Calculated properties

[GFN1-xTB (tight binding)] molybdenum disulfide, bismuth dopant on a molybdenum site in a sheet, 1 out of 12: calculated width of the largest electronic gap close to EF = 0.526 eV, calculated electronic gap between occupied and empty levels = 0.000 eV
[PBE+D3(BJ)] CuSnO₂ (No. 99), two-dimensional crystal, 2-layer slab: ⟨dNN⟩ = 2.025 Å, thickness excluding van der Waals radii = 5.924 Å, average spacing between adjacent layers = 4.373 Å